DFT results

La4Cu3Bi8 (P-4m2, #115), Va(Cu)^{0} (site 1 of 3), 30-atom supercell, referenced to the pure elements by r²SCAN+SOC (remark: doubtful: it includes the strain energy of another functional's geometry) → defect formation energy -0.33 eV
La4IrPdTe2 (P2/m, #10), Pd(Te)^{0} (site 2 of 2), 32-atom supercell, referenced to the pure elements by r²SCAN → defect formation energy 2.84 eV
Al5As3Sb2 (R3m), neutral Al-on-Sb antisite (site 2 of 2), 40-atom cell, from the pure elements by PET-OMat-S (machine-learned potential) → defect formation energy 2.02 eV
ordered In0.75Al0.25As (P3m1, #156), As(Al)^{0}, 32-atom supercell, referenced to the pure elements by PET-MAD-S 1.6 (machine-learned potential) → defect formation energy 2.06 eV
Pt3SnSeS7 (Cm), neutral F interstitial, 24-atom cell, from the pure elements by HSE06+D3(BJ) (remark: doubtful: it includes the strain energy of another functional's geometry) → defect formation energy -0.41 eV
YSc6InN8 (P4/mmm, #123), In(Sc)^{0} (site 2 of 3), 32-atom supercell, referenced to the pure elements by PET-OMat-S (machine-learned potential) → defect formation energy 4.60 eV
SrTeO4 (I41/a, #88), Va(O)^{0}, 24-atom supercell, referenced to the pure elements by r²SCAN → defect formation energy 1.36 eV
SbTe5 (P2/m), neutral Te vacancy (next to 6 Te), 48-atom cell, Sb-rich by rVV10 (remark: doubtful: it includes the strain energy of another functional's geometry) → defect formation energy 0.84 eV
Ti2Hf2MoC5 (R-3m), neutral C vacancy (next to 3 Hf and 3 Mo), 40-atom cell, from the pure elements by r²SCAN+SOC (remark: doubtful: it includes the strain energy of another functional's geometry) → defect formation energy 0.29 eV
Ba4SrAu2O8 (I4/mmm, #139), H(i)^{0}, 60-atom supercell, referenced to the pure elements by r²SCAN → defect formation energy 1.72 eV
Sr2Pd4CuGe3 (P-4m2, #115), Va(Pd)^{0} (site 2 of 3), 30-atom supercell, referenced to the pure elements by r²SCAN+SOC (remark: doubtful: it includes the strain energy of another functional's geometry) → defect formation energy 1.57 eV
Cd5HgSe3Te3 (P3m1, #156), Va(Te)^{0} (site 3 of 3), 36-atom supercell, referenced to the pure elements by MACE-MPA-0 (machine-learned potential) → defect formation energy 2.68 eV
CrPd5Te (P4/mmm), neutral Pd-on-Te antisite, 28-atom cell, from the pure elements by PBEsol (remark: not the ground state) → defect formation energy 1.39 eV
ScSeS (P-1, #2), Va(Sc)^{0}, 36-atom supercell, referenced to the pure elements by PET-MAD-S 1.6 (machine-learned potential) → defect formation energy 7.43 eV
Li2BaMnV2O8 (P-3, #147), neutral antisite vanadium on the Li sublattice, 42-atom supercell, referenced to the pure elements by r²SCAN → defect formation energy 2.32 eV
MgTi5Ni6 (C2/m), neutral Ti vacancy (site 2 of 3), 24-atom cell, from the pure elements by HSE06 (remark: doubtful: it includes the strain energy of another functional's geometry) → defect formation energy 1.94 eV
Ca4Pt3Ag (R-3m, #166), Ca(Pt)^{0} (8-fold site), 32-atom supercell, referenced to the pure elements by r²SCAN → defect formation energy 2.41 eV
La3Y2ScTe6 (C2/m, #12), Va(Te)^{0} (next to 3 La, 2 Sc and 1 Y), 36-atom supercell, referenced to the pure elements by AM05 (remark: doubtful: it includes the strain energy of another functional's geometry) → defect formation energy 4.02 eV
NbMoCo4 (R-3m, #166), Co(Nb)^{0}, 36-atom supercell, referenced to the pure elements by SevenNet-l3i5 (machine-learned potential) → defect formation energy 0.86 eV
In3Al3As4Sb2 (C222, #21), Va(Sb)^{0}, 24-atom supercell, referenced to the pure elements by PBEsol → defect formation energy 2.44 eV
La2OS2 (Ibam), neutral La interstitial, 30-atom cell, from the pure elements by r²SCAN → defect formation energy 2.89 eV
Mg5LaAg4 (P4/mmm, #123), Va(La)^{0}, 40-atom supercell, referenced to the pure elements by r²SCAN → defect formation energy 1.14 eV
YNbSn (P4/nmm), neutral Sn vacancy, 24-atom cell, from the pure elements by PBEsol → defect formation energy 3.71 eV
Y8PtSe3S4 (R-3m), neutral Se vacancy, 32-atom cell, from the pure elements by HSE06 (remark: doubtful: it includes the strain energy of another functional's geometry) → defect formation energy 4.23 eV
ordered Sn0.1875Ge0.1875Si0.625 (Cm, #8), Sn(i)^{0}, 32-atom supercell, referenced to the pure elements by SevenNet-l3i5 (machine-learned potential) → defect formation energy 2.67 eV
TiSn3S5Se3 (P1, #1), Va(S)^{0} (site 3 of 5), 24-atom supercell, referenced to the pure elements by HSE06+D3(BJ) (remark: doubtful: it includes the strain energy of another functional's geometry) → defect formation energy 2.15 eV
ScRhCu4 (F-43m), neutral Rh-on-Cu antisite, 24-atom cell, from the pure elements by MACE-MPA-0 (machine-learned potential) → defect formation energy 0.09 eV
Hf2NiSi2 (P4/mbm, #127), Va(Si)^{0}, 30-atom supercell, referenced to the pure elements by r²SCAN → defect formation energy 2.56 eV
Co2AgCu (Cm, #8), Cu(Co)^{0} (next to 9 Co and 3 Cu), 36-atom supercell, referenced to the pure elements by r²SCAN → defect formation energy 0.16 eV
PdTe (R-3m), neutral Te vacancy, 28-atom cell, Te-rich by vdW-DF-cx (remark: doubtful: it includes the strain energy of another functional's geometry) → defect formation energy 1.73 eV
Co2AlGe (Fm-3m, #225), Ge(Al)^{0}, 32-atom supercell, referenced to the pure elements by BEEF-vdW (remark: doubtful: it includes the strain energy of another functional's geometry) → defect formation energy 1.44 eV
LaGaAl3 (I4mm, #107), Va(Al)^{0} (4-fold site), 45-atom supercell, referenced to the pure elements by HSE06 (remark: doubtful: it includes the strain energy of another functional's geometry) → defect formation energy 0.74 eV